{"formula": "InGaB2N4", "sg": "I-42m", "case": "ε_biax = +1.6% in the (110) plane", "xc": "r2SCAN", "strain energy per atom [meV/atom]": 7.712, "average in-plane stress (σxx + σyy)/2 (tensile > 0) [GPa]": 8.543}
{"formula": "GaAl3P2Sb2", "sg": "P-4m2", "case": "+2% uniaxial strain along [001]", "xc": "MS-B86bl", "strain energy per atom [meV/atom]": 1.400, "longitudinal stress in uniaxial tension (+) or compression (−) [GPa]": 1.533}
{"formula": "Pb3SnSTe3", "sg": "R3m", "case": "ε_[0001] = -2%, uniaxial", "xc": "r²SCAN+rVV10", "strain energy per atom [meV/atom]": 1.671, "longitudinal stress in uniaxial tension (+) or compression (−) [GPa]": -0.849}
{"formula": "3R-WS2", "sg": "R3m", "case": "ε_[1-100] = +2.4%, uniaxial", "xc": "rev-vdW-DF2", "strain energy per atom [meV/atom]": 6.689, "longitudinal stress in uniaxial tension (+) or compression (−) [GPa]": 5.105}
{"formula": "TiO2", "sg": "Pna2_1", "case": "ε_[010] = -1%, uniaxial", "xc": "GFN1-xTB (tight binding)", "strain energy per atom [meV/atom]": 0.215, "longitudinal stress in uniaxial tension (+) or compression (−) [GPa]": -0.317}
{"formula": "CuAlSnSe4", "sg": "I-4", "case": "ε_biax = +2% in the (001) plane", "xc": "PET-OMAD-S (machine-learned potential)", "strain energy per atom [meV/atom]": 2.676, "average in-plane stress (σxx + σyy)/2 (tensile > 0) [GPa]": 0.864}
{"formula": "W2Se3Te", "sg": "P3m1", "case": "+3% biaxial strain parallel to (0001), zero out-of-plane strain", "xc": "LDA", "strain energy per atom [meV/atom]": 24.63, "average in-plane stress (σxx + σyy)/2 (tensile > 0) [GPa]": 6.064}
{"formula": "monoclinic HfO2", "sg": "P21/c", "case": "+4.5% shear strain between [100] and [010]", "xc": "r2SCAN", "strain energy per atom [meV/atom]": 10.31, "shear stress [GPa]": 6.334}
{"formula": "AgInAt4", "sg": "I-4", "case": "ε_biax = -0.8% in the (001) plane", "xc": "PBEsol", "strain energy per atom [meV/atom]": 0.167, "average in-plane stress (σxx + σyy)/2 (tensile > 0) [GPa]": -0.093}
{"formula": "RbScTe2", "sg": "R-3m", "case": "under uniaxial strain of +1% in the [1-100] direction, other dimensions fixed", "xc": "r2SCAN", "strain energy per atom [meV/atom]": 0.637, "longitudinal stress in uniaxial tension (+) or compression (−) [GPa]": 0.590}
{"formula": "Fe2PtPd", "sg": "P4/mmm", "case": "ε_biax = +1.6% in the (001) plane", "xc": "SevenNet-l3i5 (machine-learned potential)", "strain energy per atom [meV/atom]": 3.996, "average in-plane stress (σxx + σyy)/2 (tensile > 0) [GPa]": 2.686}
{"formula": "Al2AsSb", "sg": "R3m", "case": "ε_[11-20] = -1%, uniaxial", "xc": "r2SCAN", "strain energy per atom [meV/atom]": 0.821, "longitudinal stress in uniaxial tension (+) or compression (−) [GPa]": -0.998}
{"formula": "fergusonite LaNbO4", "sg": "C2/c", "case": "+2.4% biaxial strain parallel to (001), zero out-of-plane strain", "xc": "PBEsol", "strain energy per atom [meV/atom]": 11.18, "average in-plane stress (σxx + σyy)/2 (tensile > 0) [GPa]": 5.027}
{"formula": "NiAs-type MgSe", "sg": "P63/mmc", "case": "+2% biaxial strain in the (0001) plane", "xc": "LAK", "strain energy per atom [meV/atom]": 7.777, "average in-plane stress (σxx + σyy)/2 (tensile > 0) [GPa]": 2.936}
{"formula": "Be2Sn2P3As", "sg": "C2", "case": "ε_biax = +2.4% in the (001) plane", "xc": "r2SCAN", "strain energy per atom [meV/atom]": 11.08, "average in-plane stress (σxx + σyy)/2 (tensile > 0) [GPa]": 3.505}
{"formula": "hexagonal diamond Si", "sg": "P63/mmc", "case": "+1% uniaxial strain along [0001]", "xc": "PBEsol", "strain energy per atom [meV/atom]": 1.196, "longitudinal stress in uniaxial tension (+) or compression (−) [GPa]": 1.962}
{"formula": "chalcopyrite AgAlTe2", "case": "ε_[110] = +1.6%, uniaxial", "xc": "r²SCAN+SOC", "strain energy per atom [meV/atom]": 1.126, "longitudinal stress in uniaxial tension (+) or compression (−) [GPa]": 0.732}
{"formula": "Si2GeSn", "sg": "Cm", "case": "ε_[010] = -0.5%, uniaxial", "xc": "GFN1-xTB (tight binding)", "strain energy per atom [meV/atom]": 0.123, "longitudinal stress in uniaxial tension (+) or compression (−) [GPa]": -0.333}
{"formula": "GaAl3N4", "sg": "Amm2", "case": "ε_[100] = -1%, uniaxial", "xc": "PET-MAD-S 1.6+D3(BJ) (machine-learned potential)", "strain energy per atom [meV/atom]": 1.109, "longitudinal stress in uniaxial tension (+) or compression (−) [GPa]": -3.389}
{"formula": "Cs3Au2I", "sg": "Immm", "case": "ε_[001] = -2%, uniaxial", "xc": "r²SCAN+SOC", "strain energy per atom [meV/atom]": 0.457, "longitudinal stress in uniaxial tension (+) or compression (−) [GPa]": -0.140}
{"formula": "InBN2", "sg": "P-4m2", "case": "+1.5% biaxial strain parallel to (110), zero out-of-plane strain", "xc": "PET-MAD-S 1.6 (machine-learned potential)", "strain energy per atom [meV/atom]": 7.220, "average in-plane stress (σxx + σyy)/2 (tensile > 0) [GPa]": 7.494}
{"formula": "wurtzite CdTe", "case": "ε_[0001] = +0.5%, uniaxial", "xc": "optB88-vdW", "strain energy per atom [meV/atom]": 0.138, "longitudinal stress in uniaxial tension (+) or compression (−) [GPa]": 0.243}
{"formula": "AlAsSiSe", "sg": "P3m1", "case": "+2% uniaxial strain along [11-20], other dimensions held", "xc": "LDA", "strain energy per atom [meV/atom]": 3.268, "longitudinal stress in uniaxial tension (+) or compression (−) [GPa]": 2.252}
{"formula": "tetradymite (Bi2Te2S)", "sg": "R-3m", "case": "ε_[11-20] = -3%, uniaxial", "xc": "r²SCAN+rVV10+SOC", "strain energy per atom [meV/atom]": 5.341, "longitudinal stress in uniaxial tension (+) or compression (−) [GPa]": -1.823}